Calculated properties

| compound | symmetry | system | functional | remark | smallest-magnitude principal value of the ³³S hyperfine tensor [MHz] | sulfur-33 hyperfine interaction principal value of second-largest magnitude [MHz] | largest-magnitude principal component of A(³³S) [MHz] |
|---|---|---|---|---|---|---|---|
| carbon (C) | #227 | Al_C-S_C, charge 0, spin 1/2, about Cs symmetry, nucleus: S with 3 C at 1.71 to 1.72 Å and 1 Al at 2.01 Å, part of the defect and with the most spin | HSE06 hybrid DFT | the isotropic part lacks core polarization | 229 | 247 | 295 |